{"formula": "dititanium nitride", "sg": "P42/mnm", "case": "He diffusing interstitially", "xc": "RPBE on rescaled r2SCAN geometries", "remark": "not checked against measurements; in at least one functional the barrier is too small to resolve", "3D migration energy barrier E_m without zero-point correction [eV]": 0.60, "3D diffusion barrier with r2SCAN zero-point correction [eV]": 0.65}
{"formula": "trimolybdenum silicide", "sg": "Pm-3n", "case": "Br diffusing interstitially", "xc": "r²SCAN", "remark": "not checked against measurements; the small cell strains the interstitial, raising its energy; the small cell strains the saddle, raising its energy", "3D migration energy barrier E_m without zero-point correction [eV]": 0.14, "zero-point-corrected energy barrier to three-dimensional migration [eV]": 0.13}
{"formula": "ZrSi2", "sg": "Cmcm", "case": "F migration by the interstitial mechanism", "xc": "r²SCAN", "remark": "not checked against measurements", "3D migration energy barrier E_m without zero-point correction [eV]": 1.48, "zero-point-corrected energy barrier to three-dimensional migration [eV]": 1.47}
{"formula": "N2TaTi", "sg": "I41/amd", "case": "F diffusing interstitially", "xc": "r²SCAN", "remark": "not checked against measurements; the real crystal is probably full of vacancies, unlike this ideal one", "3D migration energy barrier E_m without zero-point correction [eV]": 1.06, "zero-point-corrected energy barrier to three-dimensional migration [eV]": 1.06}
{"formula": "AlCTi2", "sg": "P63/mmc", "case": "Cl diffusing interstitially", "xc": "RPBE on rescaled r2SCAN geometries", "remark": "not checked against measurements; a lower path may have been missed", "3D migration energy barrier E_m without zero-point correction [eV]": 4.52, "3D diffusion barrier with r2SCAN zero-point correction [eV]": 4.51}
{"formula": "tungsten", "sg": "Pm-3n", "case": "B diffusing interstitially", "xc": "r2SCAN+rVV10 on rescaled r2SCAN geometries", "remark": "the same calculation in r2SCAN missed its lab check on diffusivities", "3D migration energy barrier E_m without zero-point correction [eV]": 0.68, "3D diffusion barrier with r2SCAN zero-point correction [eV]": 0.65}
{"formula": "palladium", "sg": "Fm-3m", "case": "P diffusing interstitially", "xc": "PBEsol on rescaled r2SCAN geometries", "remark": "not checked against measurements; run without spin, though r2SCAN would give the crystal moments", "3D migration energy barrier E_m without zero-point correction [eV]": 1.51, "3D diffusion barrier with r2SCAN zero-point correction [eV]": 1.48}
{"formula": "titanium disilicide", "sg": "Cmcm", "case": "Ar diffusing interstitially, along the migration path, Ar displaces a host Si atom and occupies its site", "xc": "r2SCAN+rVV10 on rescaled r2SCAN geometries", "remark": "not checked against measurements; the lowest interstitial has a host atom off its site, which may take a high barrier to reach; the small cell strains the interstitial, raising its energy; the small cell strains the saddle, raising its energy; one hop wasn't confirmed by a DFT saddle, so a barrier may be higher; a lower path may have been missed; reaching this path from the most stable site may cost more", "3D migration energy barrier E_m without zero-point correction [eV]": 2.04, "3D diffusion barrier with r2SCAN zero-point correction [eV]": 2.04}
{"formula": "pentatitanium trisilicide", "sg": "P63/mcm", "case": "Ar diffusing interstitially", "xc": "r²SCAN", "remark": "not checked against measurements", "3D migration energy barrier E_m without zero-point correction [eV]": 6.01, "zero-point-corrected energy barrier to three-dimensional migration [eV]": 6.01}
{"formula": "titanium carbide", "sg": "Fm-3m", "case": "P diffusing interstitially, stable configuration: substitutional P on the C sublattice plus the ejected C atom", "xc": "RPBE on rescaled r2SCAN geometries", "remark": "not checked against measurements; the lowest interstitial has a host atom off its site, which may take a high barrier to reach; in the undisturbed crystal it would dissolve less, bind to vacancies more strongly and perhaps move faster; a lower path may have been missed; reaching this path from the most stable site may cost more", "3D migration energy barrier E_m without zero-point correction [eV]": 3.40, "3D diffusion barrier with r2SCAN zero-point correction [eV]": 3.40}
{"formula": "molybdenum mononitride", "sg": "Pnma", "case": "P diffusing interstitially, stable configuration: substitutional P on the N sublattice plus the ejected N atom", "xc": "PBEsol on rescaled r2SCAN geometries", "remark": "not checked against measurements; the small cell strains the interstitial, raising its energy; the small cell strains the saddle, raising its energy; a lower path may have been missed; reaching this path from the most stable site may cost more", "3D migration energy barrier E_m without zero-point correction [eV]": 4.25, "3D diffusion barrier with r2SCAN zero-point correction [eV]": 4.23}
{"formula": "gold", "sg": "Fm-3m", "case": "B diffusing interstitially", "xc": "RPBE on rescaled r2SCAN geometries", "remark": "the same calculation in r2SCAN missed its lab check on diffusivities", "3D migration energy barrier E_m without zero-point correction [eV]": 0.63, "3D diffusion barrier with r2SCAN zero-point correction [eV]": 0.61}
{"formula": "TiAlN2", "sg": "I41/amd", "case": "He migration by the interstitial mechanism", "xc": "r2SCAN+rVV10 on rescaled r2SCAN geometries", "remark": "not checked against measurements", "3D migration energy barrier E_m without zero-point correction [eV]": 0.38, "3D diffusion barrier with r2SCAN zero-point correction [eV]": 0.35}
{"formula": "purple plague", "sg": "Fm-3m", "case": "P diffusing interstitially, stable configuration: substitutional P on the Au sublattice plus the ejected Au atom", "xc": "RPBE on rescaled r2SCAN geometries", "remark": "not checked against measurements; the lowest interstitial has a host atom off its site, which may take a high barrier to reach; in the undisturbed crystal it would dissolve less, bind to vacancies more strongly and perhaps move faster; reaching this path from the most stable site may cost more", "3D migration energy barrier E_m without zero-point correction [eV]": 0.82, "3D diffusion barrier with r2SCAN zero-point correction [eV]": 0.82}
{"formula": "dimolybdenum carbide", "sg": "Pbcn", "case": "F diffusing interstitially", "xc": "r2SCAN+rVV10 on rescaled r2SCAN geometries", "remark": "not checked against measurements", "3D migration energy barrier E_m without zero-point correction [eV]": 1.95, "3D diffusion barrier with r2SCAN zero-point correction [eV]": 1.97}
{"formula": "diniobium nitride", "sg": "P-31m", "case": "C diffusing interstitially, stable configuration: substitutional C on the N sublattice plus the ejected N atom", "xc": "r2SCAN+rVV10 on rescaled r2SCAN geometries", "remark": "not checked against measurements; the lowest interstitial has a host atom off its site, which may take a high barrier to reach; in the undisturbed crystal it would dissolve less, bind to vacancies more strongly and perhaps move faster; reaching this path from the most stable site may cost more", "3D migration energy barrier E_m without zero-point correction [eV]": 3.50, "3D diffusion barrier with r2SCAN zero-point correction [eV]": 3.45}
{"formula": "Ru2Al3", "sg": "I4/mmm", "case": "P migration by the interstitial mechanism", "xc": "RPBE on rescaled r2SCAN geometries", "remark": "not checked against measurements", "3D migration energy barrier E_m without zero-point correction [eV]": 2.32, "3D diffusion barrier with r2SCAN zero-point correction [eV]": 2.30}
{"formula": "niobium disilicide", "sg": "P6222", "case": "C diffusing interstitially", "xc": "r²SCAN", "remark": "not checked against measurements", "3D migration energy barrier E_m without zero-point correction [eV]": 1.19, "zero-point-corrected energy barrier to three-dimensional migration [eV]": 1.17}
{"formula": "titanium silicon carbide", "sg": "P63/mmc", "case": "H diffusing interstitially", "xc": "r2SCAN+rVV10 on rescaled r2SCAN geometries", "remark": "not checked against measurements", "3D migration energy barrier E_m without zero-point correction [eV]": 1.29, "3D diffusion barrier with r2SCAN zero-point correction [eV]": 1.44}
{"formula": "MoP", "sg": "P-6m2", "case": "O migration by the interstitial mechanism", "xc": "r²SCAN", "remark": "not checked against measurements", "3D migration energy barrier E_m without zero-point correction [eV]": 2.36, "zero-point-corrected energy barrier to three-dimensional migration [eV]": 2.34}
{"formula": "vanadium disilicide", "sg": "P6222", "case": "P diffusing interstitially, along the migration path, P displaces a host Si atom and occupies its site", "xc": "RPBE on rescaled r2SCAN geometries", "remark": "not checked against measurements; a lower path may have been missed", "3D migration energy barrier E_m without zero-point correction [eV]": 1.26, "3D diffusion barrier with r2SCAN zero-point correction [eV]": 1.23}
{"formula": "cobalt disilicide", "sg": "Fm-3m", "case": "H diffusing interstitially", "xc": "r2SCAN+rVV10 on rescaled r2SCAN geometries", "remark": "not checked against measurements", "3D migration energy barrier E_m without zero-point correction [eV]": 0.19, "3D diffusion barrier with r2SCAN zero-point correction [eV]": 0.15}
{"formula": "trinickel silicide", "sg": "Pm-3m", "case": "Br diffusing interstitially, stable configuration: substitutional Br on the Si sublattice plus the ejected Si atom", "xc": "r²SCAN", "remark": "not checked against measurements; the small cell strains the interstitial, raising its energy; the small cell strains the saddle, raising its energy; reaching this path from the most stable site may cost more", "3D migration energy barrier E_m without zero-point correction [eV]": 0.72, "zero-point-corrected energy barrier to three-dimensional migration [eV]": 0.72}
{"formula": "tungsten carbide", "sg": "P-6m2", "case": "S diffusing interstitially, stable configuration: substitutional S on the C sublattice plus the ejected C atom", "xc": "PBEsol on rescaled r2SCAN geometries", "remark": "not checked against measurements; the small cell strains the saddle, raising its energy; a lower path may have been missed", "3D migration energy barrier E_m without zero-point correction [eV]": 5.02, "3D diffusion barrier with r2SCAN zero-point correction [eV]": 5.02}
{"formula": "vanadium aluminum carbide", "sg": "P63/mmc", "case": "B diffusing interstitially", "xc": "RPBE on rescaled r2SCAN geometries", "remark": "not checked against measurements", "3D migration energy barrier E_m without zero-point correction [eV]": 2.50, "3D diffusion barrier with r2SCAN zero-point correction [eV]": 2.54}